First-principles data

Within r2SCAN+rVV10, Ba$_2$SrTeO$_6$ (space group C2/m, No. 12) is found to have a volume of 15.7 Å³ per atom.